DFT results

r²SCAN run on polar orthorhombic (Pca21) Hf0.5Zr0.5O2 with Sr on 3.12% of the cation sites and compensating vacancies on 1.56% of the O sites, (111) film at -3% biaxial strain, one quasi-random Zr16Hf15SrO63 cell, lowest unconstrained path found for polarization reversal in 32 formula units (remark: not checked against measurements) finished: ferroelectric switching barrier = 23.3 meV per formula unit
LDA run on cation-codoped polar orthorhombic Hf0.5Zr0.5O2 containing Ba (6.25% of cation sites) and W (6.25% of cation sites), stress-free, one quasi-random Hf14Zr14Ba2W2O64 cell, lowest unconstrained path found for polarization reversal in 32 formula units (remark: not checked against measurements) finished: ferroelectric switching barrier = 9.8 meV per formula unit
HSE06 on r²SCAN+rVV10 geometries run on Hf0.5Zr0.5O2 in the polar orthorhombic (Pca2₁) phase with anion-site N (3.12%) and compensating vacancies on 1.56% of the O sites, (111) film at +2% biaxial strain, one quasi-random Hf16Zr16O61N2 cell, uniform polarization reversal with the polar and spacer layers swapping roles (remark: not checked against measurements) finished: ferroelectric switching barrier = 40.7 meV per formula unit
LDA run on polar orthorhombic (Pca21) ZrO2 with Sn on 6.25% of the cation sites, (111) film at -2% biaxial strain, one quasi-random Zr30Sn2O64 cell, uniform polarization reversal with oxygen crossing the cation planes, through Pbcm (remark: not checked against measurements) finished: ferroelectric switching barrier = 112.9 meV per formula unit, reaction energy of polarization switching, E_final − E_initial, without dopant rearrangement = -3.6 meV per formula unit, P_sp (half the switching charge along c) = 65.5 μC/cm2
HSE06 on r²SCAN+rVV10 geometries run on calcium- and titanium-codoped wurtzite GaN, with 8.33% and 8.33% of cation sites occupied, respectively, (0001) film at -2% biaxial strain, one quasi-random Ga40Ca4Ti4N48 cell, lowest unconstrained path found for polarization reversal in 48 formula units (remark: not checked against measurements) finished: ferroelectric switching barrier = 94.9 meV per formula unit
HSE06 on r²SCAN+rVV10 geometries run on vacancy-compensated Er-doped Pca2₁ HfO2, Er on 6.25% of cation sites and vacancies on 1.56% of O sites, (001) film at +2% biaxial strain, one quasi-random Hf30Er2O63 cell, uniform polarization reversal with oxygen crossing the cation planes, through Pbcm (remark: not checked against measurements) finished: ferroelectric switching barrier = 202.8 meV per formula unit
LDA run on Pca2_1 Hf0.5Zr0.5O2:(Al,Gd) with 3.12% Al and 3.12% Gd on the cation sublattice and 1.56% charge-compensating V_O on the O sublattice, stress-free, one quasi-random Hf15Zr15AlGdO63 cell, uniform polarization reversal through the tetragonal structure (remark: not checked against measurements) finished: ferroelectric switching barrier = 34.7 meV per formula unit, reaction energy of polarization switching, E_final − E_initial, without dopant rearrangement = 7.6 meV per formula unit, P_sp (half the switching charge along c) = 50.2 μC/cm2
PBEsol run on polar orthorhombic (Pca21) Hf0.75Zr0.25O2 with Ga on 6.25% of the cation sites and compensating vacancies on 1.56% of the O sites, stress-free, one quasi-random Hf23Zr7Ga2O63 cell, lowest unconstrained path found for polarization reversal in 32 formula units (remark: not checked against measurements; the saddle is unconfirmed) finished: ferroelectric switching barrier = 29.3 meV per formula unit
HSE06 on r²SCAN+rVV10 geometries run on GaN (wurtzite), Cr content 4.17% of cation sites, stress-free, one quasi-random Ga46Cr2N48 cell, uniform polarization reversal through the layered hexagonal structure (remark: not checked against measurements) finished: ferroelectric switching barrier = 447.7 meV per formula unit
r²SCAN run on vacancy-compensated Ca-doped Pca2₁ Hf0.25Zr0.75O2, Ca on 3.12% of cation sites and vacancies on 1.56% of O sites, stress-free, one quasi-random Zr24Hf7CaO63 cell, uniform polarization reversal with the polar and spacer layers swapping roles (remark: not checked against measurements) finished: ferroelectric switching barrier = 45.3 meV per formula unit, reaction energy of polarization switching, E_final − E_initial, without dopant rearrangement = 15.9 meV per formula unit, P_sp (half the switching charge along c) = 47.3 μC/cm2
LDA run on zinc- and tin-codoped wurtzite AlN, with 12.5% and 12.5% of cation sites occupied, respectively, stress-free, one quasi-random Al36Zn6Sn6N48 cell, lowest unconstrained path found for polarization reversal in 48 formula units (remark: not checked against measurements) finished: ferroelectric switching barrier = 88.5 meV per formula unit
PBEsol run on zinc- and silicon-codoped wurtzite GaN, with 16.7% and 16.7% of cation sites occupied, respectively, (0001) film at -2% biaxial strain, one quasi-random Ga32Zn8Si8N48 cell, lowest unconstrained path found for polarization reversal in 48 formula units (remark: not checked against measurements) finished: ferroelectric switching barrier = 113.8 meV per formula unit
r²SCAN+rVV10 run on polar orthorhombic (Pca21) HfO2 with Y on 6.25% of the cation sites and Ta on 6.25% of the cation sites, (001) film at -2% biaxial strain, one quasi-random Hf28Y2Ta2O64 cell, uniform polarization reversal with oxygen crossing the cation planes, through Pbcm (remark: not checked against measurements) finished: ferroelectric switching barrier = 141.4 meV per formula unit, reaction energy of polarization switching, E_final − E_initial, without dopant rearrangement = 0.2 meV per formula unit, P_sp (half the switching charge along c) = 66.9 μC/cm2
LDA run on ZnO (wurtzite), Ca content 8.33% of cation sites, (0001) film at +2% biaxial strain, one quasi-random Zn44Ca4O48 cell, lowest unconstrained path found for polarization reversal in 48 formula units (remark: not checked against measurements) finished: ferroelectric switching barrier = 48.1 meV per formula unit
HSE06 on r²SCAN+rVV10 geometries run on cation-codoped polar orthorhombic ZrO2 containing Ca (6.25% of cation sites) and Mo (6.25% of cation sites), stress-free, one quasi-random Zr28Ca2Mo2O64 cell, uniform polarization reversal with oxygen crossing the cation planes, through Pbcm (remark: not checked against measurements) finished: ferroelectric switching barrier = 144.2 meV per formula unit
HSE06 on r²SCAN+rVV10 geometries run on beryllium- and tin-codoped wurtzite AlN, with 8.33% and 8.33% of cation sites occupied, respectively, stress-free, one quasi-random Al40Be4Sn4N48 cell, uniform polarization reversal through the layered hexagonal structure (remark: not checked against measurements) finished: ferroelectric switching barrier = 252.2 meV per formula unit
LDA run on vacancy-compensated Y-doped Pca2₁ HfO2, Y on 6.25% of cation sites and vacancies on 1.56% of O sites, (001) film at -2% biaxial strain, one quasi-random Hf30Y2O63 cell, uniform polarization reversal with oxygen crossing the cation planes, through Pbcm (remark: not checked against measurements) finished: ferroelectric switching barrier = 140.6 meV per formula unit, reaction energy of polarization switching, E_final − E_initial, without dopant rearrangement = 2.3 meV per formula unit, P_sp (half the switching charge along c) = 67.3 μC/cm2
r²SCAN+rVV10 run on vacancy-compensated La-doped Pca2₁ HfO2, La on 6.25% of cation sites and vacancies on 1.56% of O sites, (001) film at -1% biaxial strain, one quasi-random Hf30La2O63 cell, uniform polarization reversal through the tetragonal structure (remark: not checked against measurements; the tetragonal structure is distorted) finished: ferroelectric switching barrier = 78.3 meV per formula unit, reaction energy of polarization switching, E_final − E_initial, without dopant rearrangement = 50.3 meV per formula unit, P_sp (half the switching charge along c) = 50.3 μC/cm2
r²SCAN run on vacancy-compensated Ag-doped Pca2₁ HfO2, Ag on 6.25% of cation sites and vacancies on 4.69% of O sites, stress-free, one quasi-random Hf30Ag2O61 cell, uniform polarization reversal through the tetragonal structure (remark: not checked against measurements; the tetragonal structure is no minimum here, so the path may pass by others) finished: ferroelectric switching barrier = 31.8 meV per formula unit, reaction energy of polarization switching, E_final − E_initial, without dopant rearrangement = 12.5 meV per formula unit, P_sp (half the switching charge along c) = 38.4 μC/cm2
PBEsol run on vacancy-compensated Nd-doped Pca2₁ HfO2, Nd on 6.25% of cation sites and vacancies on 1.56% of O sites, (111) film at 0% biaxial strain, one quasi-random Hf30Nd2O63 cell, uniform polarization reversal with the polar and spacer layers swapping roles (remark: not checked against measurements) finished: ferroelectric switching barrier = 62.1 meV per formula unit, reaction energy of polarization switching, E_final − E_initial, without dopant rearrangement = 22.5 meV per formula unit, P_sp (half the switching charge along c) = 48.2 μC/cm2
LDA run on zinc- and molybdenum-codoped wurtzite GaN, with 25% and 8.33% of cation sites occupied, respectively, stress-free, one quasi-random Ga32Zn12Mo4N48 cell, lowest unconstrained path found for polarization reversal in 48 formula units (remark: not checked against measurements; an electronic state is unsure; a structure has almost no gap, so the k-mesh may be too coarse) finished: ferroelectric switching barrier = 102.1 meV per formula unit
LDA run on zinc- and hafnium-codoped wurtzite AlN, with 8.33% and 8.33% of cation sites occupied, respectively, (0001) film at -2% biaxial strain, one quasi-random Al40Zn4Hf4N48 cell, uniform polarization reversal through the layered hexagonal structure (remark: not checked against measurements) finished: ferroelectric switching barrier = 485.4 meV per formula unit, reaction energy of polarization switching, E_final − E_initial, without dopant rearrangement = 4.0 meV per formula unit, P_sp (half the switching charge along c) = 138.0 μC/cm2
r²SCAN run on wurtzite AlN with In on 4.17% of the cation sites and Y on 4.17% of the cation sites, stress-free, one quasi-random Al44In2Y2N48 cell, lowest unconstrained path found for polarization reversal in 48 formula units (remark: not checked against measurements) finished: ferroelectric switching barrier = 78.6 meV per formula unit
r²SCAN+rVV10 run on Pca2₁ HfO2 with 3.12% Sc on cation sites and 1.56% H on anion sites, stress-free, one quasi-random Hf31ScO63H cell, uniform polarization reversal with the polar and spacer layers swapping roles (remark: not checked against measurements; another path to the same state is lower) finished: ferroelectric switching barrier = 97.2 meV per formula unit
PBEsol run on cation-codoped polar orthorhombic ZrO2 containing La (6.25% of cation sites) and Nb (6.25% of cation sites), (001) film at +2% biaxial strain, one quasi-random Zr28La2Nb2O64 cell, lowest unconstrained path found for polarization reversal in 32 formula units (remark: not checked against measurements; the path passes a structure below both polar states) finished: ferroelectric switching barrier = 7.0 meV per formula unit
PBEsol run on polar orthorhombic (Pca21) Hf0.75Zr0.25O2 with Ge on 6.25% of the cation sites, stress-free, one quasi-random Hf23Zr7Ge2O64 cell, lowest unconstrained path found for polarization reversal in 32 formula units (remark: not checked against measurements) finished: ferroelectric switching barrier = 30.6 meV per formula unit
r²SCAN run on vacancy-compensated Sr-doped Pca2₁ Hf0.5Zr0.5O2, Sr on 6.25% of cation sites and vacancies on 3.12% of O sites, (001) film at 0% biaxial strain, one quasi-random Hf15Zr15Sr2O62 cell, uniform polarization reversal with the polar and spacer layers swapping roles (remark: not checked against measurements) finished: ferroelectric switching barrier = 57.9 meV per formula unit, reaction energy of polarization switching, E_final − E_initial, without dopant rearrangement = 50.1 meV per formula unit, P_sp (half the switching charge along c) = 39.9 μC/cm2
HSE06 on r²SCAN+rVV10 geometries run on beryllium- and germanium-codoped wurtzite GaN, with 12.5% and 12.5% of cation sites occupied, respectively, stress-free, one quasi-random Ga36Be6Ge6N48 cell, lowest unconstrained path found for polarization reversal in 48 formula units (remark: not checked against measurements) finished: ferroelectric switching barrier = 92.1 meV per formula unit
r²SCAN+rVV10 run on strontium- and hafnium-codoped wurtzite AlN, with 8.33% and 8.33% of cation sites occupied, respectively, stress-free, one quasi-random Al40Sr4Hf4N48 cell, uniform polarization reversal through the layered hexagonal structure (remark: not checked against measurements) finished: ferroelectric switching barrier = 262.5 meV per formula unit, reaction energy of polarization switching, E_final − E_initial, without dopant rearrangement = 25.5 meV per formula unit, P_sp (half the switching charge along c) = 123.4 μC/cm2
PBEsol run on BeO (wurtzite), Mg content 16.7% of cation sites, stress-free, one quasi-random Be40Mg8O48 cell, uniform polarization reversal through the layered hexagonal structure (remark: not checked against measurements) finished: ferroelectric switching barrier = 248.5 meV per formula unit, reaction energy of polarization switching, E_final − E_initial, without dopant rearrangement = 0.1 meV per formula unit
LDA run on cation-codoped polar orthorhombic HfO2 containing Sc (6.25% of cation sites) and W (3.12% of cation sites), stress-free, one quasi-random Hf29Sc2WO64 cell, lowest unconstrained path found for polarization reversal in 32 formula units (remark: not checked against measurements) finished: ferroelectric switching barrier = 56.7 meV per formula unit
LDA run on cation-codoped polar orthorhombic ZrO2 containing La (3.12% of cation sites) and V (3.12% of cation sites), stress-free, one quasi-random Zr30LaVO64 cell, lowest unconstrained path found for polarization reversal in 32 formula units (remark: not checked against measurements) finished: ferroelectric switching barrier = 10.9 meV per formula unit